First-principles data

compound & case & functional & remark & result \\
\hline
N diffusion in bulk Mo & - & r2SCAN & this method missed its lab check & activation energy including any defect formation 0.79 eV \\
tausonite (strontium titanium trioxide) & point defect Co_Sr & DD-RSH-CAM & - & distance from the Co atom to its nearest neighbour, O (charge +3) 1.85 Å; displacement of the Co atom from the lattice site (charge +3) 1.02 Å; distance from the Co atom to its nearest neighbour, O (charge +2) 1.89 Å; displacement of the Co atom from the lattice site (charge +2) 1.07 Å; distance from the Co atom to its nearest neighbour, O (charge 0) 2.04 Å; displacement of the Co atom from the lattice site (charge 0) 0.92 Å \\